Simulation summary

[r2SCAN-D4//ωB97X-D3(BJ)] gaseous RhI2, name: rhodium diiodide (remark: not checked against measurements; a ground state's spin is unsure): first vertical ionization energy = 8.60 eV, adiabatic ionization energy (rearranged cation) = 9.08 eV, EA (adiabatic) = 3.31 eV
[r2SCAN+rVV10] a free-standing (110) film of 6 cation layers cut from tetragonal (P42/nmc) HfO2, indexed on a 3.6 × 3.6 × 5.2 Å cell, at -3% biaxial strain, bare (remark: not checked against measurements; it may have no barrier to the lower form; only metastable): average bond distance in metal layer 1 counting inward from the surface (mean of top and bottom) = 2.046 Å, average bond distance in metal layer 2 counting inward from the surface (mean of top and bottom) = 2.122 Å, average bond distance in metal layer 3 counting inward from the surface (mean of top and bottom) = 2.135 Å
[r2SCAN-D4//ωB97X-D3(BJ)] gaseous Ni(OAc), name: (acetato)nickel (remark: not checked against measurements; a ground state's spin is unsure): EA (adiabatic) = 0.93 eV, vertical detachment energy (VDE) of the anion = 1.52 eV
[r2SCAN+rVV10] atomic Cl adsorbed on fluorinated monoclinic ZrO2(-111), with 18.0 F per nm², areal density of adsorbates: 0.75 nm⁻² (remark: the surface is metastable, as it has a lower form): total Bader charge summed over the adsorbate atoms, net of nuclear charge = -0.02 e, shift in the local vacuum level above the surface upon adsorption = -0.11 eV, absolute net spin population of the adsorbate from Hirshfeld analysis = 0.85 Bohr magnetons
[DD-PBE0] interstitial Cl in a non-crystalline In-Ga-Zn mixed oxide (In:Ga:Zn = 2:2:1 by moles of metal), at a site where it rests at charge -1 as a chloride ion, with Cl bonded to In at 2.42 Å, In at 2.58 Å, Zn at 2.62 Å, In at 2.64 Å, Fermi level at the conduction band minimum, against ½Cl2 (remark: a learned potential made the glass; not checked against measurements; one site in one model): defect formation energy, q = -1 = -0.12 eV
[transition-state theory on PBE0-D3(BJ)] the gas-phase reaction Ir(hfac)(chd) + H2 → IrH(chd) + Hhfac, chd: 1,3-cyclohexadiene, hfac: hexafluoroacetylacetonato (remark: not checked against measurements; the saddle lies below the separated products; oxidative addition wasn't searched): log10(k_obs/s⁻¹) under pseudo-first-order conditions, 100 Pa co-reactant, 200 °C = -7.6, log10(k_obs/s⁻¹) under pseudo-first-order conditions, 100 Pa co-reactant, 300 °C = -4.4, log10(k_obs/s⁻¹) under pseudo-first-order conditions, 100 Pa co-reactant, 400 °C = -2.1
[HSE06 on r2SCAN geometries] amorphous form of In₂O₃, O atom (bonded to 4 In; to 3 In without the defect; 3.71 Å from the defect) at interstitial H (charge -1; as a hydroxyl; nearest metals In at 2.6 Å, In at 2.7 Å, In at 3.0 Å, In at 3.2 Å and In at 3.2 Å) (remark: such values missed their lab check; a learned potential made the glass; it may ionize in a larger cell; metals trap two of the electrons, and in HSE06 such forms are almost never as stable as charge +1; includes a lasting rearrangement of the glass): ¹⁷O quadrupole coupling constant (C_Q) = 2.74 MHz
[r2SCAN+rVV10] orthorhombic HfO₂ (Pca21, No. 29) with 6.25% of its cations replaced by Al, one (001) cation plane being filled before the adjacent one is started, and 1.56% of its O sites left vacant to balance the charge, zero stress, Hf₃₀Al₂O₆₃ supercell, homogeneous switching with the polar and spacer layers exchanging roles (remark: this method missed its lab check; another path to the same state is lower; real films switch at far lower fields): ideal coercive field from the steepest point of the switching energy profile, forward = 14.1 MV/cm, homogeneous-switching coercive field from the path's steepest slope, backward = 10.9 MV/cm
[r2SCAN] nitrogen impurity at the CSL Σ9 (221)[11̄0] symmetric tilt boundary in fcc iridium, energetically preferred site, 0.89 nm² of boundary area per solute atom: nearest Ir neighbor distance of the N solute = 2.03 Å, net atomic charge of the N solute (Bader) = -0.90 e, Voronoi cell volume of the N solute = 10.9 Å3
[PBEsol + Landauer transport] Cu at the Σ3 (111)[11̄0] STGB of Mo (bcc), on Mo sites, solute coverage 2.91 atoms/nm² (remark: the same calculation in r2SCAN missed its lab check on pure metals' clean boundaries; may not be converged): additional specific resistance due to the solute = 0.013 fΩ m², area-specific resistance = 0.786 fΩ m², mean electron reflectance = 49.6 %, Landauer conductance per unit area = 0.6309 ×10¹⁵ S/m²
[HSE06] wurtzite GaN (P63mc), Fe on Ga's site, charge -1, spin 2, about Cs symmetry, nucleus: Fe with 4 N at 2.03 to 2.06 Å, part of the defect and with the most spin (remark: transition-metal guests' couplings missed their lab check; the orbital term is left out, and may be large): ⁵⁷Fe hyperfine principal value of smallest magnitude = -2.84 MHz, ⁵⁷Fe hyperfine principal value of intermediate magnitude = -20.1 MHz, largest-magnitude principal component of A(⁵⁷Fe) = -20.1 MHz, core spin-polarisation part of the isotropic HFCC a_iso of ⁵⁷Fe = -29.5 MHz
[CCSD(T)//ωB97X-D3(BJ)] gaseous AsH2(OH), name: hydroxyarsine (remark: not checked against measurements; more diffuse functions might bind the anion more; the ion is at best metastable): EA (adiabatic) = -0.40 eV, vertical detachment energy (VDE) of the anion = 0.17 eV